* ordered Ta0.5Nb2.5Ir in P-4m2, Ir_{Ta}^× center, 32-atom cell, chemical potentials of the pure elements: DFT-HSE06 (remark: doubtful: it includes the strain energy of another functional's geometry) defect formation enthalpy ΔHf 0.32 eV
* Ti2Ni2Al in P4/mbm, Co_{Ni} center, 1 out of 12: DFT-PBEsol energy of substitution 0.12 eV
* MgMn2Rh3 in P4/mmm: DFT-HSE06 theoretical E_gap 0.00 eV
* Ge14Sb2Se19 in R3, far pair: r²SCAN+rVV10 (remark: doubtful: the cells may differ in a second way, such as a distortion that only some of them made, so their differences needn't come from the stated change) pair interaction energy (negative = attractive) 0.193 eV
* W2RuAl5 in P4/mmm, Zn_{Al} center (next to 8 Al and 4 W), 1 out of 20: DFT-PBEsol average DOS within approximately ±0.4 eV of the Fermi level 0.586 states/eV per atom
* YSc4AlN6 in Pmm2, V_{Y}^× center, 48-atom cell, chemical potentials of the pure elements: N12 (remark: doubtful: it includes the strain energy of another functional's geometry) defect formation enthalpy ΔHf 8.15 eV
* AgTl3Te2 in P21/c, Cd_{Tl} center (12-fold site), 1 out of 12: DFT-PBEsol energy of substitution 0.70 eV
* YbNi2B2C in I4/mmm, Ge_{C} center, 1 out of 5: r²SCAN+SOC (remark: doubtful: it includes the strain energy of another functional's geometry) energy of substitution 2.68 eV
* ordered WS1.75Te0.25 in Pm, Se_{S} center (site 7 of 7), 1 out of 28: rev-vdW-DF2 (remark: doubtful: it includes the strain energy of another functional's geometry) energy of substitution 0.77 eV
* ordered In0.6Ga0.4Te(010) in C2/m, 8.5 Å thick film: DFT-PBEsol specific surface energy 0.31 J m⁻²
* La3TiPd12 in P4/mmm, Sr_{La} center (site 1 of 2), 1 out of 6: DFT-r2SCAN energy of substitution 1.54 eV
* LaYCu2O4(11-20) in P-3m1, 9.2 Å thick film: vdW-DF3-opt2 theoretical E_gap 1.75 eV